Simulation summary

Task: estimate the rev-vdW-DF2 result for the band of the Si-O stretch of OH bonded to Si (3 modes per cell) at the reacting site before the step O-H* + SiMe3(NMe2) → O-SiMe3* + HNMe2 on α-quartz SiO2(0001) with 9.7 geminal silanols per nm² (supercell cross-section 1.4 nm²) (remark: not checked against measurements; less sure, as it couples to atoms that were held).
Answer: IR intensity per cell with the field normal to the surface 80 km/mol